crystal	symmetry	system	functional	electron effective mass m* [m_e]	experimental value
PAsO4	Pnma, No. 62	-	PBE+rVV10L	1.19	-
beta-tridymite SiO2	P63/mmc	+4.5% shear strain between [1-100] and [11-20]	revPBE+D3(BJ)	3.36	SiO2 (amorphous): electron mass 0.5 m_e (film, tunnelling effective mass, thermally grown thin oxide, Fowler-Nordheim tunnelling)